Computed values

| Compound | System | Theory | Remark | Result |
|---|---|---|---|---|
| amorphous SiO2 with 4.1 OH per nm² | reaction O-H* + (O)2HfCl2* → (O)3HfCl* + HCl (later ligand exchange; following O-H* + HfCl4 → O-HfCl3* + HCl and then O-H* + O-HfCl3* → (O)2HfCl2* + HCl; the grafted Hf is bonded to two O and one OH of the surface), 1.45 nm² cell | HSE06-D3(BJ)//r²SCAN+rVV10 | r2SCAN+rVV10 missed its lab check on barriers; one patch of a glass that a learned potential made | barrier height 0.99 eV; reverse barrier height with respect to the products in their adsorbed state 0.29 eV; overall kinetic barrier for reaction and desorption (largest cumulative climb between any state and a later one) 1.30 eV |
| Si(100)-(2×1):Cl with one Cl on each dimer atom | etch step (*Ge)2SiCl2 → the surface without it + SiCl2(g) (SiCl2 leaving; once the site has reacted with 1 Cl2; Ge in place of two of the site's Si neighbours), 1.18 nm² cell | rev-vdW-DF2//r²SCAN+rVV10 | r2SCAN+rVV10 missed its lab check on barriers; a lower path may exist; includes the strain of a crowded layer | activation energy barrier 0.72 eV; energy barrier of the back reaction from the adsorbed products 0.25 eV; overall barrier height with desorption, max(Ej − Ei) for state j after state i 0.75 eV |